Simulation summary

- La₈Co₃Au₂ (C2/m): r2SCAN cell volume per atom 31.2 Å3/atom
- LaFe₄B₄ (P4₂/n): r2SCAN cell volume per atom 11.1 Å3/atom
- Mg₂CoCl₆ (P3̄1m): r2SCAN+U+rVV10 cell volume per atom 21.7 Å3/atom
- K₂NaGaO₃ (Cmme): r2SCAN cell volume per atom 15.9 Å3/atom
- RhSnRuO₆ (P4₂nm): r2SCAN cell volume per atom 11.0 Å3/atom
- Rb₂KUCl₆ (C2/m): r2SCAN+U cell volume per atom 35.2 Å3/atom
- BaAg2Zn (R-3m): r2SCAN cell volume per atom 26.4 Å3/atom
- Ba₆AgZn₅ (Cmmm): r2SCAN cell volume per atom 34.0 Å3/atom